First-principles data

crystal; case; functional; remark; excess energy of the underlying bulk polymorph over bulk rutile (P42/mnm) [meV per cation]
2-cation-layer free-standing (100) slab of α-PbO2-structured TiO2 (Pbcn); indexed on a 4.5 × 5.5 × 4.9 Å cell, bare; LDA on r2SCAN+rVV10 geometries; "not checked against measurements; these methods wrongly put other TiO2 phases below rutile"; -28.2